DFT results

1. a-InGaZnO4 at a low density of 5.53 g/cm³, Zn atom (bonded to 5 O; 3.50 Å from the defect) at an O vacancy holding one H (charge +1; as H on metal; the missing O was bonded to 2 In, 1 Ga and 1 Zn; nearest metals Ga at 1.8 Å, In at 2.2 Å, In at 2.6 Å, Zn at 3.6 Å and Zn at 3.7 Å): HSE06 on r²SCAN geometries (remark: such values missed their lab check; a learned potential made the glass; includes a lasting rearrangement of the glass; the sign means little, as η is near 1) nuclear quadrupole coupling constant C_Q of ⁶⁷Zn -19.1 MHz
2. amorphous SiO2 bearing 4.1 OH groups per square nanometer, surface O atom (bonded to Si, and to C of the adsorbate; 2.2 Å below the adsorbate-free surface's top heavy atom) beside reacted MeCHO (inserted into a surface Si-O bond), adsorbate coverage of 0.69 per nm²: HSE06 ΔSCF on r²SCAN+rVV10 geometries (remark: its lab check passed, but had no case like this; one small patch, and a learned potential made the glass; the surface is metastable, as it has a lower form; other products may be lower) O 1s BE (vs. E_vac of the adsorbate-free surface, one-point calibration to experiment) 538.15 eV, O 1s relative binding energy (substrate line set to zero) -0.02 eV
3. reaction Ni(CO)4* → Ni(CO)3* + CO* on Al/Ni-terminated NiAl(110) precovered with 6.4 CO per nm², supercell area of 0.94 nm²: harmonic transition-state theory on optB88-vdW//rev-vdW-DF2 (remark: the same calculation in rev-vdW-DF2 missed its lab check on clean surfaces' barriers; any barrier to entering the layer is left out; may be too fast, as any rise to the separated fragments isn't counted) log10 of the reactive uptake coefficient at 300 °C, excluding site blocking by the layer -5.4
4. bare, unpassivated (001) surface of the monoclinic polymorph of HfO2, surface O atom (bonded to 3 Hf; 1.7 Å below the surface's top heavy atom; one of 4 alike): r²SCAN ΔSCF on r²SCAN+rVV10 geometries (remark: its lab check passed, but had no case like this; the surface is metastable, as it has a lower form) O 1s BE (vs. E_vac, one-point calibration to experiment) 536.33 eV, O 1s relative binding energy (substrate line set to zero) 0.28 eV, O 1s core-level shift excluding final-state screening, relative to the same line of the substrate 0.07 eV, final-state component of the O 1s CLS (referenced to the substrate line) 0.21 eV
5. N interstitial at the Σ9 [1-10](114) symmetrical tilt boundary in bcc Mo, uniaxial tensile strain along the GB normal at 0 K with fixed transverse dimensions, one nitrogen atom per 0.21 nm² of GB, bicrystal of 36 sites, 4.5 Å wide at its narrowest, 14 Å between GBs, strain measured from the undoped bicrystal's length: r²SCAN distance between the Mo-N neighbours that the load stretches most (at the highest stress) 2.62 Å, radius of the largest void, to the nearest nucleus (at the highest stress) 2.1 Å, largest lateral slip between neighbouring atoms (at the highest stress) 0.2 Å
6. H-terminated Si(001)-(2×1) under +1.5% in-plane strain, reaction H(g) + H* → H2(g) (abstraction by a radical) at a surface Si atom, 2.44 nm² supercell: ωB97M-V//r²SCAN+rVV10 with a CCSD(T) cluster correction (remark: not checked against measurements) net reaction energy including product desorption, from separated reactants to separated products -1.06 eV, energy of reaction from isolated reactants to adsorbed products, before any product desorbs -1.09 eV, product desorption energy 0.04 eV
7. COH on O-precovered Ru(0001) (9.8 O/nm²), supercell area of 1.02 nm²: rev-vdW-DF2 shortest C-Ru distance (adsorbate C, surface Ru) 2.01 Å, C–O bond length in the adsorbate 1.31 Å, O–H bond length in the adsorbate 0.98 Å
8. fcc Rh(110) with a flat, clean surface, 123 Å² surface cell: r²SCAN (remark: not checked against measurements) k∥-conserving fraction of electron reflection 1, proportion of electrons scattered into another band on reflection 0.25